[r²SCAN] VHfF6 (R-3, no. 148): shear elastic modulus = 16.2 GPa, Young modulus = 27 GPa
[GGA-PBE] Ir4FeMn (P4/mmm, no. 123): mass density = 17.81 g/cm3, energy above the convex hull of competing phases = 27 meV/atom, cohesive energy per atom = 6.49 eV/atom, D(EF) = 0.87 per eV per atom